DFT results

We ran r2SCAN+rVV10 on one Fe adatom on free-standing monolayer 1H-MoS$_{2}$ with a 21.8° pentagon-heptagon tilt boundary containing Mo-Mo bonds (at the transition state for passing through) and found that its distance from the sheet's mid-plane is 0.00 Å, its Bader charge of Fe is 0.56 e, its shortest Fe-Mo distance is 2.34 Å, its shortest Fe-S distance is 2.36 Å and its deformation energy of the sheet is 1.46 eV. We ran DD-PBE0 on HSE06 geometries on a Ta interstitial (Ta$_{\mathrm{i}}$) in monoclinic hafnium(IV) oxide (#14) (charge +2, spin 1/2, about C1 symmetry, nucleus: O with 3 Hf at 2.11 to 2.32 Å and 1 Ta at 2.19 Å, 2.19 Å from the atom with the most spin) and found that its isotropic ¹⁷O hyperfine coupling a is -2.37 MHz, its axial ¹⁷O hyperfine coupling b (A∥ = a + 2b) is -2.97 MHz and its net spin on the atom (in its Voronoi cell) is 0.034 electrons. We ran HSE06//r2SCAN+rVV10 on the rearranged bare (010) surface of β-Ga$_{2}$O$_{3}$ after chlorine replaces 5.1 oxygen atoms per square nanometer in a ratio of 2 Cl to one O (1.37 nm² cell) (remark: a rebuilt layer, which a real surface needn't reach) and found that its highest occupied level of the slab's upper half (relative to vacuum) is -8.78 eV and its lowest unoccupied level of the slab's upper half (relative to vacuum) is -4.07 eV. When gaseous SnH2(NCMe)⁺ (doublet, cation of: (acetonitrile)dihydridotin) is calculated with ωB97X-D3(BJ), the Sn-H distance (center to ligand) is 1.701 Å, the Sn-N distance is 2.192 Å, the H-Sn-H angle is 119 degrees and the H-Sn-N angle is 97 degrees. When an O atom (bonded to 3 In and 1 Zn; 3.73 Å from the defect) at interstitial H (charge +1; as a hydroxyl; nearest metals Ga at 2.5 Å, In at 2.5 Å, In at 2.5 Å, Zn at 2.7 Å and In at 3.3 Å) in amorphous In-Ga-Zn oxide (In:Ga:Zn = 4:1:1) is calculated with LAK on r2SCAN geometries (remark: such values missed their lab check; a learned potential made the glass), the quadrupole coupling C_Q of ¹⁷O is 2.82 MHz. We ran transition-state theory on RPBE with PBEsol's prefactor on a single Ru adatom at a B step (with a triangular microfacet), with Co in every third site of its edge, of Ru(0001) (remark: the same calculation in r2SCAN+rVV10 missed its lab check on barriers; functionals disagree on its spin; the added element's arrangement is assumed) and found that its rate per path of hopping on the terrace (25 °C) is 43 s⁻¹, its rate per path of hopping on the terrace (100 °C) is 6700 s⁻¹, its rate per path of hopping on the terrace (250 °C) is 2.1e+06 s⁻¹ and its rate per path of hopping on the terrace (400 °C) is 5.1e+07 s⁻¹. When a Ga atom (bonded to 6 O at 1.89 to 2.12 Å) in amorphous In-Ga-Zn oxide (In:Ga:Zn = 1:1:2) (defect-free, quenched sample 6) is calculated with HSE06 on r2SCAN geometries (remark: such values missed their lab check; a learned potential made the glass), the quadrupole coupling C_Q of ⁷¹Ga is 11.9 MHz. We ran r2SCAN meta-GGA on one excess Rh atom in hydrogenated a-SiCN at 39 at.% H (charge +1, mean over cells' lowest sites) (remark: the glass is a bond-switching model) and found that its Bader charge of Rh is -0.24 e and its net spin moment is 0 μB. We ran G0W0 from r2SCAN + r2SCAN relaxation energies on a Pd dopant on a Zr site (PdZr) in monoclinic zirconium(IV) oxide (#14) (remark: less sure for a partly filled d or f shell; the host's gap may be too narrow; not converged with the cell's size; not checked against measurements) and found that its transition level above valence band (-2/-3) is 4.32 eV. We ran r2SCAN+rVV10//rev-vdW-DF2 on the reaction RuH(PF3)3* → Ru(PF3)3* + H* on Ru/Si-terminated CsCl-type RuSi(110) (remark: the same calculation in rev-vdW-DF2 missed its lab check) and found that its activation barrier from the adsorbed reactant is 1.09 eV. We ran harmonic transition-state theory on rev-vdW-DF2 on the dissociation of adsorbed NO into adsorbed N and O on Ir(111) (remark: this method missed its lab check on barriers) and found that its log10 of the forward rate constant in s⁻¹ (200 °C) is 0.1, its log10 of the forward rate constant in s⁻¹ (300 °C) is 2.4, its log10 of the forward rate constant in s⁻¹ (400 °C) is 4.0 and its log10 of the backward rate constant in s⁻¹ (300 °C, per site at unit coverages) is -6.4. When the gas-phase reaction H2O + cyclo[CH2SiH2CH2SiH2] → CH3SiH2CH2SiH2OH (second reactant: a molecular model of a carbosilane ring of two Si; surface modeled: a low-k organosilicate) is calculated with transition-state theory with Eckart tunneling on PBE0-D3(BJ)//ωB97X-D3(BJ) (remark: not checked against measurements), the log10 of the rate constant in cm³ molecule⁻¹ s⁻¹ (100 °C, high-pressure limit) is -30.6, the log10 of the rate constant in cm³ molecule⁻¹ s⁻¹ (200 °C, high-pressure limit) is -26.9, the log10 of the rate constant in cm³ molecule⁻¹ s⁻¹ (300 °C, high-pressure limit) is -24.5 and the log10 of the rate constant in cm³ molecule⁻¹ s⁻¹ (400 °C, high-pressure limit) is -22.7. When one Bi atom on free-standing pristine monolayer 1T-HfSe2 is calculated with rev-vdW-DF2 on r2SCAN+rVV10 geometries (remark: not checked against measurements; may not be converged; assumes that the spin changes freely), the barrier to pass through the sheet from where it lands is 2.55 eV. We ran r2SCAN+rVV10 on interstitial hydrogen close to the interface of a-HfO$_{2}$ on 1L MoS$_{2}$ (0.3 Å into the monolayer MoS2 from interface 1, bonded to 1 O at charge +1, bonded to 1 Hf at charge -1) (remark: one site in one model; one charge is only metastable; its depth differs with its charge; the same calculation in HSE06 missed its lab check) and found that its transition level above valence band of monolayer MoS2 (+1/-1) is 2.27 eV. When the gas-phase dissociation Ge(SH)4⁺ → Ge(SH)3 + SH⁺ is calculated with ωB97M-V//ωB97X-D3(BJ) (remark: not checked against measurements), the dissociation energy at 0 K is 4.42 eV. We ran r2SCAN+rVV10 on a free-standing Hf$_{0.5}$Zr$_{0.5}$O$_{2}$ slab (parent phase: monoclinic P21/c, orientation: (110), cation layers: 3) (Hf and Zr in alternate planes, bare) (remark: this method missed its lab check; it may have no barrier to the lower form; only metastable) and found that its change from the bulk in the spacing between cation layers 1 and 2 (counted from the face with the higher vacuum level) is -5.9 % and its change from the bulk in the spacing between cation layers 2 and 3 (counted from the face with the higher vacuum level) is -4.9 %. When polar orthorhombic (Pca21) HfO2 with Nb on 6.25% of the cation sites and N on 3.12% of the anion sites (stress-free, one quasi-random Hf30Nb2O62N2 cell, lowest unconstrained path found for polarization reversal in 32 formula units) is calculated with HSE06 on r2SCAN+rVV10 geometries, the calculated band gap (at the transition state) is 4.52 eV. We ran transition-state theory on PBE0-D3(BJ) on the gas-phase reaction SrCp2 + H2O → SrCp(OH) + CpH (remark: not checked against measurements; the saddle lies below the separated products; the barrier from the reactants' complex may be much higher) and found that its log10 of the rate per molecule in s⁻¹ under 100 Pa of the co-reactant (200 °C) is -0.1, its log10 of the rate per molecule in s⁻¹ under 100 Pa of the co-reactant (300 °C) is 1.3 and its log10 of the rate per molecule in s⁻¹ under 100 Pa of the co-reactant (400 °C) is 1.5. We ran PBE0-D3(BJ) on gaseous TeMeI and found that its dipole moment is 1.97 D, its HOMO energy is -6.08 eV, its calculated HOMO-LUMO gap is 3.58 eV, its zero-point energy is 97.5 kJ/mol, its standard entropy at 298 K is 333 J/(mol K) and its harmonic wavenumber of the strongest infrared band is 838 cm-1. When W(CO)$_{2}$(g) dissociating to W(CO)(g) and CO(g) is calculated with r2SCAN-D4//ωB97X-D3(BJ) (remark: not checked against measurements; a ground state's spin is unsure), the bond dissociation energy at 0 K is 2.46 eV. When a Zn dopant on a Si site (ZnSi) in zinc-blende Ge$_{0.5}$Si$_{0.5}$ (ordered model, charge -2, no free-carrier scattering, 1e20 defects/cm³) is calculated with HSE06 (partly with r2SCAN force constants) + T-matrix and Boltzmann transport (remark: the same calculation in r2SCAN missed its lab check on dopants that give free carriers; the real, disordered material conducts heat much less well), the lattice thermal conductivity at 200 K is 85.6 W/(m K), the lattice thermal conductivity at 400 K is 47.7 W/(m K) and the lattice thermal conductivity at 600 K is 35.0 W/(m K). When an O atom (bonded to 2 In, 1 Ga and 1 Zn; 2.93 Å from the defect) at interstitial H (charge -1; as H on metal; nearest metals Zn at 1.6 Å, In at 1.9 Å, Zn at 2.9 Å, In at 3.1 Å and Ga at 3.2 Å) in amorphous InGaZnO$_{4}$ cooled from the melt at 270 K/ps is calculated with LAK on r2SCAN geometries (remark: such values missed their lab check; a learned potential made the glass; usually not the lowest form at this charge; the sign means little, as η is near 1), the quadrupole coupling C_Q of ¹⁷O is 1.65 MHz. When C on O's site next to C on Si's site in alpha-quartz SiO2 (P3221) (charge +1, spin 1/2, about C1 symmetry, nucleus: Si with 4 O at 1.59 to 1.70 Å, 4.01 Å from the atom with the most spin) is calculated with HSE06 hybrid DFT (remark: the isotropic part lacks core polarization), the principal ²⁹Si hyperfine value (smallest in size) is -4.43 MHz, the principal ²⁹Si hyperfine value (middle in size) is -4.45 MHz and the principal ²⁹Si hyperfine value (largest in size) is -6.88 MHz. When a Si dangling bond (backed by two Si and one O) near the interface of HfO2 on Si(001) (0.6 Å into the Si from interface 2, the lower (001) face of Si against HfO2, total charge 0, reaction: Si-H + H′2 → Si-H′ + HH′) is calculated with RPBE + transition-state theory with a kT/h prefactor (remark: one path at one site in one model; the products have a lower arrangement; the same calculation in HSE06 missed its lab check), the log10 of the zero-point-corrected reverse rate per second (at 125 °C) is -0.5 and the log10 of the zero-point-corrected reverse rate per second (at 400 °C) is 5.2.